Simulation summary

| Crystal | Case | Method | Result |
|---|---|---|---|
| intermediate in the gas-phase protonolysis reaction PtF5I + HI → PtF4I2 + HF | triplet, whose only reacting bonds are the old Pt-F and the new H-F | ωB97X-D3(BJ) | r_H–F (bond formed during the reaction) 0.96 Å; MBO(H–F) for the bond formed during the reaction 0.87 |
| post-reactive complex in the gas-phase reaction of Rh(NH2)2F4 with NH3 to give Rh(NH2)3F3 and HF | spin quartet | ωB97X-D3(BJ) | r_H–F (bond formed during the reaction) 0.99 Å; MBO(H–F) for the bond formed during the reaction 0.79 |
| the transition state of the gas-phase addition WO2Cl2 + HF → WO(OH)Cl2F | singlet path | ωB97X-D3(BJ) | d(H–F) of the breaking bond 1.23 Å; H-F Mayer bond order (breaking bond) 0.39; incipient W–F bond distance 2.22 Å; W–F Mayer bond order (forming bond) 0.40; incipient H–O bond distance 1.17 Å; H–O Mayer bond order (forming bond) 0.52 |
| TS of the protolysis RhF6(g) + HN(CH3)2(g) → Rh(N(CH3)2)F5(g) + HF(g) | quartet path | ωB97X-D3(BJ) | incipient H–F bond distance 0.97 Å; H–F Mayer bond order (forming bond) 0.87 |
| the transition state of the gas-phase protolysis PtF6 + HCl → PtClF5 + HF | triplet path, step 2 of 2 | ωB97X-D3(BJ) | r_H–F (bond formed during the reaction) 0.94 Å; MBO(H–F) for the bond formed during the reaction 0.90 |
| IrF6···PH3 precursor complex on the gas-phase protolysis pathway to Ir(PH2)F5 + HF | spin quartet | ωB97X-D3(BJ) | r_H–F (bond formed during the reaction) 2.52 Å; MBO(H–F) for the bond formed during the reaction 0.00 |
| the transition state of the gas-phase protolysis Rh(CH3O)2F4 + CH3OH → Rh(CH3O)3F3 + HF | quartet path | ωB97X-D3(BJ) | incipient H–F bond distance 0.95 Å; H–F Mayer bond order (forming bond) 0.89 |
| gas-phase adduct of GaF3 with SiHCl3 preceding the silylation step that forms Ga(SiCl3)F2 and HF | singlet state | ωB97X-D3(BJ) | r_H–F (bond formed during the reaction) 2.63 Å; MBO(H–F) for the bond formed during the reaction 0.00 |